Calculated properties

According to r²SCAN with spin–orbit coupling, BaTe2 (Pnma) (remark: The undoped crystal's own electrons and holes change the coefficient by 10 μV/K or more up to 10¹⁸ per cm³ at 600 K and up to 10¹⁹ at 900 K, and the second set's often at heavier doping and lower temperature too. Those values, of which some even have their sign reversed, hang on the gap, and on giving electrons and holes the same relaxation time. r2SCAN usually makes a gap too narrow. HSE06 gives these bands a gap of 0.76 eV) has a undoped Seebeck coefficient (c, 300 K) of 807 μV/K, a undoped Seebeck coefficient (c, 600 K) of 528 μV/K and a undoped Seebeck coefficient (c, 900 K) of 384 μV/K.